Computed values

Li2CdSiSe3Te (space group Cm) / MACE-MPA-0 (machine-learned potential) / E_f -0.74 eV/atom
Co4In3Sn2Sb (space group P3m1) / PET-OMat-S (machine-learned potential) / E_f 0.07 eV/atom
MgCu2SiS2TeSe (space group Cc) / PET-OMat-S (machine-learned potential) / E_f -0.41 eV/atom
Pb2Mg3S4Se (space group R3m) / r2SCAN / E_f -1.12 eV/atom
Ag2Zn2AlGaSe6 (space group P1) / r2SCAN / E_f -0.69 eV/atom
Cd3ZnSe4 (space group C2/m) / PBEsol / E_f -0.44 eV/atom
Ge2MnReO6 (space group Fm-3m) / PBEsol (remark: doubtful) / E_f -1.11 eV/atom
P8Te9 (space group R-3m) / rev-vdW-DF2 / E_f 0.17 eV/atom